Simulation summary

PBEsol predicts that C replacing Si at the (114)[1-10] STGB in C11b WSi₂ (one solute atom per 0.82 nm²) (remark: not checked against measurements) has a Rice-Wang strengthening energy per solute atom (positive = strengthening, negative = embrittling), solute in its most stable site on either fracture surface of -0.62 eV.

PBEsol predicts that P at the Mo(110)/TiN(111) coincidence interface with N-terminated TiN (one solute atom per 0.98 nm², matched at 14:13 surface cells, rotated by 0.8°, TiN strained by 0.2% and -2.7%) (remark: the same calculation in r2SCAN missed its lab check; an idealized interface, with no sites tried inside the TiN; the fracture surfaces are metastable) has a Rice-Wang ΔW_sep per solute, solute retained on the cleaved TiN surface (< 0 embrittling) of -2.16 eV.

r2SCAN predicts that Cl substituting for Al at the coincidence interface of Al-terminated θ-CuAl2(001) with TiN(001) (one solute atom per 0.72 nm², matched at 1:4 surface cells, rotated by 0°, TiN strained by 0.3% and 0.3%) (remark: this method missed its lab check; an idealized interface, with no sites tried inside the TiN) has a Rice-Wang ΔW_sep per solute, solute retained on the cleaved CuAl₂ surface (< 0 embrittling) of -2.49 eV and a ΔW_sep (solute on the CuAl₂ fracture surface) of -0.55 J/m².

RPBE gives Cl substituting for Ni at the coincidence interface of NiAl(110) with bcc Ta(110) (one solute atom per 0.70 nm², matched at 2:3 surface cells, rotated by 0°, Ta strained by 0.1% and 0.1%) (remark: the same calculation in r2SCAN missed its lab check; an idealized interface, with no sites tried inside the Ta; the conductor would break within itself first) an effect of solute on work of separation, per solute atom, Rice-Wang (positive = cohesion-enhancing, negative = embrittling), Ta-side fracture surface carrying the solute of -3.85 eV.

PBEsol predicts that fcc Ir Σ7 (321)[-111] symmetrical tilt boundary containing B (one solute atom per 0.83 nm²) (remark: only its sign in r2SCAN was checked against measurements) has a change in Griffith work of interfacial separation per solute atom (Rice-Wang, negative if embrittling), solute kept at the site where cleavage finds it of 0.08 eV.

r2SCAN gives Ti impurity at the Sigma 11 (113) symmetric tilt boundary about [1-10] in fcc Rh (one solute atom per 0.84 nm²) (remark: only its sign was checked against measurements) a change in Griffith work of interfacial separation per solute atom (Rice-Wang, negative if embrittling), solute kept at the site where cleavage finds it of 0.08 eV and a ΔW_sep (solute at its as-cleaved surface site) of 0.02 J/m².

RPBE predicts that interstitial H at the Si-terminated CoSi₂(111)/N-terminated WC-type TaN(0001) coincidence interface (one solute atom per 0.86 nm², matched at 7:12 surface cells, rotated by 10.9°, TaN strained by -2.2% and -2.2%) (remark: the same calculation in r2SCAN missed its lab check; an idealized interface, with no sites tried inside the TaN; a lower structure may exist; the clean interface may be only metastable; the conductor would break within itself first; the fracture surfaces are metastable) has a Rice-Wang ΔW_sep per solute, solute retained on the cleaved CoSi₂ surface (< 0 embrittling) of -0.30 eV.

r2SCAN predicts that F at the (10-12)[1-210] symmetric tilt grain boundary of hcp Ru (one solute atom per 0.69 nm²) (remark: only its sign was checked against measurements) has a Rice-Wang strengthening energy per solute atom (positive = strengthening, negative = embrittling), solute in its most stable site on either fracture surface of -4.40 eV and a change in work of separation per unit area (solute at its most stable site on either fracture surface) of -1.03 J/m².

PBEsol gives Ti_Ir at the Σ5 (310)[001] STGB of CsCl-type IrAl (one solute atom per 0.85 nm²) (remark: not checked against measurements) a Rice-Wang strengthening energy per solute atom (positive = strengthening, negative = embrittling), solute in its most stable site on either fracture surface of -0.79 eV.

PBEsol predicts that the Mo (bcc) grain boundary (Σ3, twist, (110) plane) with Ru solute (one solute atom per 0.84 nm²) (remark: only its sign in r2SCAN was checked against measurements) has a Rice-Wang strengthening energy per solute atom (positive = strengthening, negative = embrittling), solute in its most stable site on either fracture surface of -0.16 eV.

r2SCAN gives S substituting for Ir at the metastable form of the coincidence interface of IrAl(110) with O-terminated α-quartz SiO2(0001) (one solute atom per 1.27 nm², matched at 10:6 surface cells, rotated by 0°, SiO2 strained by 1.4% and -0.6%) (remark: this method missed its lab check; an idealized interface, with no sites tried inside the SiO2; the partner has distorted; the clean interface may be only metastable; the host has moments that may be an artifact; the fracture surfaces are metastable; a lower, rearranged form isn't counted; the conductor would break within itself first; the bare oxygen-rich face may have a lower form) a Rice-Wang ΔW_sep per solute, solute retained on the cleaved IrAl surface (< 0 embrittling) of -1.08 eV and a ΔW_sep (solute on the IrAl fracture surface) of -0.14 J/m².

r2SCAN gives Ni-site Ru at the [1-10] symmetric tilt Σ3 (112) grain boundary in CsCl-type NiAl (one solute atom per 0.80 nm²) (remark: not checked against measurements) a change in Griffith work of interfacial separation per solute atom (Rice-Wang, negative if embrittling), solute kept at the site where cleavage finds it of 0.58 eV, a ΔW_sep (solute at its as-cleaved surface site) of 0.12 J/m² and a free surface segregation energy E_seg (bulk NiAl substitutional reference, solute not moved from its as-cleaved site, exothermic negative) of 0.47 eV.

PBEsol gives interfacial Zn in the Cu(111)/N-TiN(111) coincidence interface (N-terminated TiN) (one solute atom per 0.66 nm², matched at 4:3 surface cells, rotated by 30°, TiN strained by -2.4% and -2.4%) (remark: the same calculation in r2SCAN missed its lab check; an idealized interface, with no sites tried inside the TiN) an effect of solute on work of separation, per solute atom, Rice-Wang (positive = cohesion-enhancing, negative = embrittling), Cu-side fracture surface carrying the solute of -0.24 eV.

PBEsol predicts that S substituting for Mo at the coincidence interface of tetragonal MoSi2(110) with N-terminated wurtzite AlN(000-1) (one solute atom per 0.71 nm², matched at 4:9 surface cells, rotated by 0.1°, AlN strained by -2.8% and -3.1%) (remark: the same calculation in r2SCAN missed its lab check; an idealized interface, with no sites tried inside the AlN; the conductor would break within itself first; the fracture surfaces are metastable) has a Rice-Wang ΔW_sep per solute, solute retained on the cleaved MoSi₂ surface (< 0 embrittling) of -4.01 eV.

RPBE predicts that W at the Mo/β-Si₃N₄ coincidence phase boundary, (110) plane of Mo against (0001) plane of β-Si₃N₄ (one solute atom per 1.05 nm², matched at 15:2 surface cells, rotated by 19.5°, Si3N4 strained by 3.6% and 1.5%) (remark: the same calculation in r2SCAN missed its lab check; an idealized interface, with no sites tried inside the Si3N4; includes a transfer of charge that parted faces wouldn't have) has a Rice-Wang ΔW_sep per solute, solute retained on the cleaved Si₃N₄ surface (< 0 embrittling) of 2.05 eV.

PBEsol predicts that Ti substituting for Al at the Σ3 (112)[1-10] symmetric tilt grain boundary in CsCl-type RuAl (one solute atom per 0.87 nm²) (remark: not checked against measurements) has a change in Griffith work of interfacial separation per solute atom (Rice-Wang, negative if embrittling), solute kept at the site where cleavage finds it of 0.39 eV.

RPBE predicts that Mg at the Σ5 (310)[001] symmetric tilt grain boundary in fcc Cu (one solute atom per 0.81 nm²) (remark: only its sign in r2SCAN was checked against measurements) has a Rice-Wang strengthening energy per solute atom (positive = strengthening, negative = embrittling), solute in its most stable site on either fracture surface of 0.25 eV.

r2SCAN gives the C_Si substitutional defect at the (131) twin boundary in C54-type TiSi₂ (one solute atom per 0.73 nm², with a the shortest axis and c the longest) (remark: not checked against measurements) a change in Griffith work of interfacial separation per solute atom (Rice-Wang, negative if embrittling), solute kept at the site where cleavage finds it of 0.33 eV, a ΔW_sep (solute at its as-cleaved surface site) of 0.07 J/m² and a free surface segregation energy E_seg (bulk TiSi₂ substitutional reference, solute not moved from its as-cleaved site, exothermic negative) of -1.19 eV.

RPBE gives Ru at the coincidence interface of Rh(111) with Ti-terminated TiN(111) (one solute atom per 1.00 nm², matched at 16:13 surface cells, rotated by 13.9°, TiN strained by -0.4% and -0.4%) (remark: the same calculation in r2SCAN missed its lab check; an idealized interface, with no sites tried inside the TiN; the conductor would break within itself first) a Rice-Wang ΔW_sep per solute, solute retained on the cleaved TiN surface (< 0 embrittling) of -0.06 eV.

r2SCAN predicts that B at the Ru(0001)/TiN(111) coincidence interface with N-terminated TiN (one solute atom per 1.01 nm², matched at 16:13 surface cells, rotated by 13.9°, TiN strained by 0.3% and 0.3%) (remark: this method missed its lab check; an idealized interface, with no sites tried inside the TiN) has a Rice-Wang ΔW_sep per solute, solute retained on the cleaved TiN surface (< 0 embrittling) of -2.04 eV and a ΔW_sep (solute on the TiN fracture surface) of -0.32 J/m².

PBEsol gives titanium substituting for aluminum at the (211) twin boundary in θ-CuAl₂ (one solute atom per 0.74 nm²) (remark: not checked against measurements) a Rice-Wang strengthening energy per solute atom (positive = strengthening, negative = embrittling), solute in its most stable site on either fracture surface of 0.54 eV.

PBEsol predicts that an C atom in an interstitial site at the Σ11 (113) symmetric tilt grain boundary with tilt axis [1-10] in fluorite CoSi₂ (one solute atom per 0.94 nm²) (remark: not checked against measurements; the fracture surfaces are metastable) has a Rice-Wang strengthening energy per solute atom (positive = strengthening, negative = embrittling), solute in its most stable site on either fracture surface of -0.56 eV.

r2SCAN predicts that S substituting for W at the coincidence interface of tetragonal WSi2(110) with Ti-terminated TiN(111) (one solute atom per 0.71 nm², matched at 4:9 surface cells, rotated by 0.2°, TiN strained by 1.2% and 0.4%) (remark: this method missed its lab check; an idealized interface, with no sites tried inside the TiN; the conductor would break within itself first) has a Rice-Wang ΔW_sep per solute, solute retained on the cleaved WSi₂ surface (< 0 embrittling) of -3.22 eV and a ΔW_sep (solute on the WSi₂ fracture surface) of -0.73 J/m².

r2SCAN+rVV10 predicts that interstitial C at the coincidence interface of Al-terminated θ-CuAl2(001) with two sheets of graphene (one solute atom per 1.08 nm², matched at 3:20 surface cells, rotated by 15°, graphene strained by 3.5% and -0.4%) (remark: the same calculation in r2SCAN missed its lab check; an idealized interface, with no sites tried inside the graphene; may not be fully relaxed) has a Rice-Wang cohesion enhancement per segregant atom on the graphene fracture face (negative values indicate embrittlement) of 4.95 eV and a change in the work of separation per area (solute on the graphene fracture surface) of 0.74 J/m².